formula	theory	remark	zero-frequency dielectric constant
amorphous Zr₁₉.₇Ti₇.₆Y₇.₃O₆₅.₅	r²SCAN	a learned potential made the glass	23.369